Computed values

Formula	System	Method	Remark	Binding energy E_b of the silicon 2p3/2 level with respect to the vacuum level of the surface without adsorbates (calibrated to one measured line) [eV]	Si 2p3/2 core-level shift with respect to the substrate line [eV]
bare Si(100) slab with p(2×2) dimer buckling	surface Si atom (bonded to 3 Si, and to N of the adsorbate; 0.2 Å below the adsorbate-free surface's top heavy atom) beside the adsorbed product of the step HfCp(NMe2)3 → Hf(C5H5)(NMe2)2* + NMe2*, areal coverage of 0.85 per square nanometer	HSE06 ΔSCF on r2SCAN+rVV10 geometries	its lab check passed, but had no case like this; the product may have lower forms	104.55	0.26
amorphous SiO2 with 4.1 OH per nm²	surface Si atom (bonded to 3 O, and to F of the adsorbate; 1.7 Å below the adsorbate-free surface's top heavy atom) beside reacted XeF2 (split into FXe (on O) and F (on Si)), coverage 0.69 per nm²	HSE06 ΔSCF on r2SCAN+rVV10 geometries	its lab check passed, but had no case like this; one small patch, and a learned potential made the glass; the surface is metastable, as it has a lower form; other products may be lower	109.54	0.63